Computed values

Within r2SCAN, La7Ir2Te2 (Imm2) is found to have a spontaneous magnetization of 0.013 T and a spin polarization at EF of 14 %. Within r2SCAN+rVV10, Tl2In3I5 (C2/m) is found to have a calculated minimum direct band gap of 1.52 eV and a calculated band-gap energy (incl. SOC) of 1.37 eV. tetragonal Ni₅GaSi (P4/mmm) was studied in r2SCAN, where its volume-normalized absorption cross section of a small nanosphere in water (400–700 nm) equals 21 μm²/μm³ and its volume-normalized absorption cross section of a small nanosphere in water (700–1350 nm) equals 3.3 μm²/μm³. Within r2SCAN, hexagonal La₂PdPtP₂ (P6̄m2) is found to have a modulus of rigidity (G) of 48.3 GPa, a Young's modulus (Y) of 127 GPa, a Poisson ratio (ν) of 0.32, a mass per unit volume of 8.38 g/cm³, a K of 113 GPa and a universal elastic anisotropy index of 0.12.